Within DD-PBE0, amorphous gallium zinc oxide (Ga:Zn = 1:5 in atomic ratio) with interstitial oxygen (at a site where it relaxes in charge state 0 to a peroxide ion, with O–Zn bonds of 2.02, 2.03 and 2.10 Å on one O and 1.96 and 2.16 Å on the other) (remark: a learned potential made the glass; not checked against measurements, and a related check on crystals missed; a single hole may be bound too weakly; one site in one model; includes a lasting rearrangement of the glass) is found to have a (1−/0) charge transition level below the CBM of 0.99 eV and a (1−/0) charge transition level above the VBM of 2.55 eV.
interstitial O in amorphous In-Ga-Zn oxide (In:Ga:Zn = 3:1:2) (at a site where it rests at charge 0 as a peroxide ion, with O bonded to Zn at 1.93 Å, In at 2.44 Å, and O bonded to In at 2.27 Å, In at 2.31 Å, In at 2.32 Å) was studied in r²SCAN (remark: a learned potential made the glass; not checked against measurements, and a related check on crystals missed; a single hole may be bound too weakly; one site in one model; includes a lasting rearrangement of the glass; a lower form of another sort isn't counted; the holes would rather be in the valence band), where its (2−/1−) charge transition level below the CBM equals 1.26 eV and its (2−/1−) charge transition level above the VBM equals -0.06 eV.
amorphous indium tin oxide (In:Sn = 5:1 in atomic ratio) with interstitial hydrogen (S3 (155-atom structural model)) was studied in r²SCAN (remark: a learned potential made the glass; not checked against measurements; the RPA puts such levels lower in energy), where its depth of the (+1/-1) level below the conduction band edge with each charge state at its most stable site and only the hydride counted at -1 equals -1.45 eV and its CTL (+1/-1) depth from the CBM, most stable site at each charge equals -0.99 eV.
Within r²SCAN, the N-for-O substitution in amorphous In-Zn oxide with 1 In to every 2 Zn (nearest neighbors of the original O atom: Zn (2.00 Å), In (2.08 Å), Zn (2.09 Å), In (2.09 Å)) (remark: a learned potential made the glass; not checked against measurements, and a related check on crystals missed; a single hole may be bound too weakly; one site in one model; may include the glass's own relaxation; includes a lasting rearrangement of the glass) is found to have a (0/1+) charge transition level below the CBM of -0.25 eV and a (0/1+) charge transition level above the VBM of 1.24 eV.
Within HISS, molecular O2 at an interstitial site in a-Ga-Zn-O (Ga:Zn atomic ratio 1:1) (mean of void-adjacent sites) (remark: a learned potential made the glass; not checked against measurements, and a related check on crystals missed) is found to have a (2−/0) charge transition level below the CBM of 1.36 eV, a (1−/0) charge transition level below the CBM of 1.40 eV and a (2−/1−) charge transition level below the CBM of 1.33 eV.
interstitial H in amorphous In-W-Zn oxide (In:W:Zn = 3:1:2) (155-atom sample no. 4) was studied in DD-PBE0 (remark: a learned potential made the glass; not checked against measurements), where its depth of the (+1/-1) level below the conduction band edge with each charge state at its most stable site and only the hydride counted at -1 equals -0.21 eV and its CTL (+1/-1) depth from the CBM, most stable site at each charge equals 0.10 eV.
Within r²SCAN, molecular O2 at an interstitial site in a-In-Ga-O (In:Ga atomic ratio 1:5) (next to a void, where at charge 0 it settles as molecular O2 in the triplet state, both O atoms lacking bonds to metal cations) (remark: a learned potential made the glass; not checked against measurements, and a related check on crystals missed; one site in one model) is found to have a (2−/0) charge transition level below the CBM of 0.73 eV, a (1−/0) charge transition level below the CBM of 0.95 eV and a (2−/1−) charge transition level below the CBM of 0.51 eV.
Within DD-PBE0, interstitial H in amorphous In-La oxide (In:La = 5:1) (mean over sites) (remark: a learned potential made the glass; not checked against measurements; some of its traps are shallow in r2SCAN, and may ionise in a larger cell) is found to have a (1−/1+) charge transition level below the CBM of -0.34 eV and a depth of the ε(+1/-1) transition level below the CBM, after any downhill hop at each charge of -0.34 eV.
Within DD-PBE0, O_i in amorphous InGaZnO4 with a low mass density of 4.75 g/cm³ (at a site where it rests at charge 0 as a peroxide ion, with O bonded to Ga at 1.90 Å, In at 2.28 Å, and O bonded to Zn at 2.15 Å, In at 2.25 Å, In at 2.26 Å) (remark: a learned potential made the glass; not checked against measurements, and a related check on crystals missed; one site in one model; includes a lasting rearrangement of the glass) is found to have a (2−/0) charge transition level below the CBM of 1.90 eV.
Within HSE06 (relaxed in HSE06), amorphous indium tungsten oxide (In:W = 5:1 in atomic ratio) with interstitial hydrogen (average over sites) (remark: a learned potential made the glass; not checked against measurements; the RPA puts such levels lower in energy; single trapped electrons weren't searched, and may be lower in hybrids) is found to have a (1−/1+) charge transition level below the CBM of -0.32 eV, a depth of the ε(+1/-1) transition level below the CBM, after any downhill hop at each charge of -0.30 eV and an Ec − E(+1/-1) (q = -1: hydride only) of -0.72 eV.
Within DD-PBE0, molecular O2 at an interstitial site in a-Ga-Zn-O (Ga:Zn atomic ratio 2:1) (next to a void, where at charge 0 it settles as molecular O2 in the triplet state, both O atoms lacking bonds to metal cations) (remark: a learned potential made the glass; not checked against measurements, and a related check on crystals missed; one site in one model) is found to have a (2−/0) charge transition level below the CBM of 1.60 eV, a (1−/0) charge transition level below the CBM of 1.44 eV and a (2−/1−) charge transition level below the CBM of 1.76 eV.
the Cl-for-O substitution in amorphous In-Zn oxide with 1 In to every 3 Zn (average over sites) was studied in HSE06 (relaxed in HSE06) (remark: a learned potential made the glass; not checked against measurements; some sites trap no further electrons; some of its traps are shallow in r2SCAN, and may ionise in a larger cell), where its (1−/1+) charge transition level below the CBM equals -1.29 eV.
Within HSE06 (relaxed in HSE06), an H-occupied O vacancy in amorphous Sn-Zn oxide with Sn:Zn = 2:1 (average over sites) (remark: a learned potential made the glass; not checked against measurements; the RPA puts such levels lower in energy; some of its traps are shallow in r2SCAN, and may ionise in a larger cell; at some sites another trap is over 1 eV lower) is found to have a (1−/1+) charge transition level below the CBM of -0.72 eV and a depth of the ε(+1/-1) transition level below the CBM, after any downhill hop at each charge of -0.94 eV.
Ru on Li's site in ferroelectric LiTaO3 (space group R3c) was studied in HSE (remark: less sure for a partly filled d or f shell; the host's gap is unsure), where its (1−/1+) charge transition level below the CBM equals 0.60 eV.
Within HSE06 (relaxed in HSE06), nitrogen incorporated in place of oxygen in an amorphous oxide of In, Ga and Zn in the atomic ratio 2:1:3 (O site, pre-substitution d(O–Ga) = 1.86 Å, d(O–Zn) = 1.95 Å, d(O–Ga) = 1.95 Å) (remark: a learned potential made the glass; not checked against measurements, and a related check on crystals missed; the RPA puts such levels lower in energy; one site in one model; the glass itself moved as HSE06 relaxed it) is found to have a (1−/1+) charge transition level below the CBM of 0.53 eV.
fluorine incorporated in place of oxygen in an amorphous oxide of In, Ga and Zn in the atomic ratio 1:3:6 (average over sites) was studied in DD-PBE0 (remark: a learned potential made the glass; not checked against measurements; some of its traps are shallow in r2SCAN, and may ionise in a larger cell), where its (1−/1+) charge transition level below the CBM equals -0.08 eV.
Within HISS, the F-for-O substitution in amorphous In-Ga oxide with 1 In to every 1 Ga (O site, original bond lengths 1.83 Å (Ga), 2.09 Å (In), 2.10 Å (In)) (remark: a learned potential made the glass; not checked against measurements; one site in one model; one of its charges may have a lower form; the ion has left its site, so it's more like an interstitial near a neutral vacancy; includes a lasting rearrangement of the glass) is found to have a (1−/1+) charge transition level below the CBM of -0.59 eV.
an O vacancy holding one H in amorphous Sn-Zn oxide (Sn:Zn = 1:1) (mean over sites) was studied in HSE06 (relaxed in HSE06) (remark: a learned potential made the glass; not checked against measurements; the RPA puts such levels lower in energy; some of its traps are shallow in r2SCAN, and may ionise in a larger cell), where its (1−/1+) charge transition level below the CBM equals -0.48 eV and its depth of the ε(+1/-1) transition level below the CBM, after any downhill hop at each charge equals -0.73 eV.
interstitial O in a non-crystalline In-Ga-Zn mixed oxide (In:Ga:Zn = 1:4:1 by moles of metal) (where, in charge state 0, a peroxide bond joins an O lying 1.94 Å from Ga and 2.22 Å from In to an O lying 1.93 and 2.27 Å from two Ga atoms) was studied in HISS (remark: a learned potential made the glass; not checked against measurements, and a related check on crystals missed; one site in one model), where its (2−/0) charge transition level below the CBM equals 2.23 eV and its (2−/0) charge transition level above the VBM equals 1.79 eV.
N on O's site in amorphous Ga-Zn oxide (Ga:Zn = 5:1) (at an O site originally bonded to Ga at 1.81 Å, Ga at 1.92 Å, Zn at 2.02 Å) was studied in DD-PBE0 (remark: a learned potential made the glass; not checked against measurements, and a related check on crystals missed; a single hole may be bound too weakly; one site in one model), where its (0/1+) charge transition level below the CBM equals 2.14 eV, its (1−/0) charge transition level below the CBM equals 2.07 eV, its (0/1+) charge transition level above the VBM equals 2.56 eV and its (1−/0) charge transition level above the VBM equals 2.63 eV.
a vacancy of B beside O on N's site in free-standing monolayer h-BN was studied in dielectric-dependent range-separated hybrid r2SCAN (remark: the conduction band edge is a weakly bound state; such values missed their lab check), where its (1−/0) charge transition level below the CBM equals 3.44 eV.
the N-for-O substitution in amorphous In-Zn oxide with 5 In to every 1 Zn (average over sites) was studied in HSE06 (relaxed in HSE06) (remark: a learned potential made the glass; not checked against measurements, and a related check on crystals missed), where its (0/1+) charge transition level below the CBM equals 0.09 eV and its (1−/0) charge transition level below the CBM equals 0.27 eV.
Within r²SCAN, interstitial O in a non-crystalline In-Ga-Zn mixed oxide (In:Ga:Zn = 1:1:2 by moles of metal) (where the defect of charge 0 is a peroxide species, each O coordinated to Ga and Zn, the first at 1.93 and 2.04 Å, the second at 1.89 and 1.97 Å, respectively) (remark: a learned potential made the glass; not checked against measurements, and a related check on crystals missed; a single hole may be bound too weakly; one site in one model; includes a lasting rearrangement of the glass; the holes would rather be in the valence band) is found to have a (1−/0) charge transition level below the CBM of 1.48 eV and a (1−/0) charge transition level above the VBM of -0.15 eV.
Within HSE06 (relaxed in HSE06), interstitial H in a non-crystalline In-Sn-Zn mixed oxide (In:Sn:Zn = 1:1:1 by moles of metal) (S2 (150-atom structural model)) (remark: a learned potential made the glass; not checked against measurements; the RPA puts such levels lower in energy) is found to have a depth of the (+1/-1) level below the conduction band edge with each charge state at its most stable site and only the hydride counted at -1 of -1.20 eV and a CTL (+1/-1) depth from the CBM, most stable site at each charge of -0.67 eV.
Within r²SCAN, amorphous indium zinc oxide (In:Zn = 2:1 in atomic ratio) with interstitial oxygen (site where it relaxes to a peroxide ion in the 0 charge state, with one O coordinated to In at 2.11 and 2.23 Å and the other to Zn at 1.97 Å and In at 2.20 Å) (remark: a learned potential made the glass; not checked against measurements, and a related check on crystals missed; the RPA puts such levels lower in energy; one site in one model; includes a lasting rearrangement of the glass) is found to have a (2−/0) charge transition level below the CBM of 0.64 eV.
Within r²SCAN, an O vacancy filled by one H in amorphous SnO2 (average over sites) (remark: a learned potential made the glass; not checked against measurements; the RPA puts such levels lower in energy; some of its traps are shallow in r2SCAN, and may ionise in a larger cell; at some sites another trap is over 1 eV lower) is found to have a (1−/1+) charge transition level below the CBM of -1.01 eV and a depth of the ε(+1/-1) transition level below the CBM, after any downhill hop at each charge of -1.46 eV.
chlorine incorporated in place of oxygen in an amorphous oxide of In, Ga and Zn in the atomic ratio 10:1:1 (In–O bond distances of 2.01, 2.12 and 2.14 Å at this oxygen site before the defect is introduced) was studied in DD-PBE0 (remark: a learned potential made the glass; not checked against measurements; one site in one model; one of its charges may have a lower form; includes a lasting rearrangement of the glass), where its (1−/1+) charge transition level below the CBM equals -0.66 eV.
an H-occupied O vacancy in amorphous In-Si oxide with In:Si = 14:1 (local coordination 4 In, mean of 4 sites) was studied in HSE (remark: a learned potential made the glass; not checked against measurements; the RPA puts such levels lower in energy; some of its traps are shallow in r2SCAN, and may ionise in a larger cell; leaves out sites that trap nothing; at some sites another trap is over 1 eV lower), where its depth of the ε(+1/-1) transition level below the CBM, after any downhill hop at each charge equals -1.47 eV.
Si on O's site in α-SnO (space group P4/nmm) was studied in HSE (remark: an unsure finite-size correction; a charge may not be stable; this method missed its lab check), where its (2−/0) charge transition level below the CBM equals 0.01 eV.
Within DD-PBE0, interstitial H in a non-crystalline In-Al-Zn mixed oxide (In:Al:Zn = 3:1:2 by moles of metal) (S4 (154-atom structural model)) (remark: a learned potential made the glass; not checked against measurements) is found to have a depth of the (+1/-1) level below the conduction band edge with each charge state at its most stable site and only the hydride counted at -1 of -0.63 eV and a CTL (+1/-1) depth from the CBM, most stable site at each charge of -0.18 eV.
chlorine incorporated in place of oxygen in an amorphous oxide of In, Ga and Zn in the atomic ratio 4:2:3 (In–O bond distances of 2.05, 2.10 and 2.11 Å at this oxygen site before the defect is introduced) was studied in r²SCAN (remark: a learned potential made the glass; not checked against measurements; one site in one model; one of its charges may have a lower form; includes a lasting rearrangement of the glass; in a larger cell the conduction band may take its electrons), where its (1−/1+) charge transition level below the CBM equals -1.15 eV.
Within HSE, a Ce dopant on a Li site (Ce_Li) in ferroelectric lithium niobate (remark: a less sure level; less sure for a partly filled d or f shell; the host's gap is unsure; not checked against measurements) is found to have a (1+/2+) charge transition level below the CBM of 0.69 eV.